Computed values

Formula; Space group; Functional; n; Optical birefringence
monoclinic lanthanum orthotantalate; P2_1/c, monoclinic; r2SCAN, of the electrons alone, at long wavelengths; 2.174; 0.050
calcium scandium oxide (CaSc2O4); Pnma, orthorhombic; r2SCAN, of the electrons alone, at long wavelengths; 2.053; 0.074